## Ti$_3$O$_3$F$_6$·H$_2$O in Cmm2
r2SCANh results
ε$_{inf}$: 2.83
lowest optical phonon frequency at Γ: -230 cm⁻¹
highest optical phonon frequency for q → 0 including the nonanalytic term: 3924 cm⁻¹

## monoclinic aluminum niobate
r2SCAN results
ε$_{inf}$: 3.90
lowest optical phonon frequency at Γ: 125 cm⁻¹
highest optical phonon frequency for q → 0 including the nonanalytic term: 1041 cm⁻¹
wavenumber of the lowest infrared-active vibration: 222 cm⁻¹
static birefringence Δn(0): 0.85